[PBEsol] rock salt YBi [Fm-3m, no. 225], neutral yttrium monovacancy (V_Y), supercell of 32 atoms, under yttrium-rich conditions: E_form = 3.88 eV
[PET-OMat-S (machine-learned potential)] ReRuB4 [P-6m2, no. 187], neutral boron monovacancy (V_B) (site 1 of 2), 24-atom cell, μi = μi(pure element): E_form = 1.94 eV
[r2SCAN] GaAl2AsSb2 [P1, no. 1], neutral gallium self-interstitial (Ga_i), 24-atom cell, μi = μi(pure element) (remark: doubtful: it includes the strain energy of another functional's geometry): E_form = 1.85 eV
[r2SCAN] ScInZr2N4 [R3m], neutral In-on-Zr antisite (site 1 of 2), 32-atom cell, from the pure elements: E_form = 5.37 eV
[MACE-MPA-0 (machine-learned potential)] ZrSnS3Se [P3m1, no. 156], neutral sulfur monovacancy (V_S) (site 2 of 3), 24-atom cell, μi = μi(pure element) (remark: doubtful: it includes the strain energy of another functional's geometry): E_form = 1.31 eV
[r2SCAN+rVV10] MgNiO2 [C2/m], neutral H interstitial, 24-atom cell, from the pure elements (remark: doubtful: it includes the strain energy of another functional's geometry): E_form = 1.89 eV
[r2SCAN] Cd4Te3Se [P-43m, no. 215], neutral cadmium monovacancy (V_Cd), 32-atom cell, μi = μi(pure element) (remark: doubtful: it includes the strain energy of another functional's geometry): E_form = 2.63 eV
[PBE] CuO [P42/mmc], neutral O vacancy, 32-atom cell, O-rich: E_form = 1.88 eV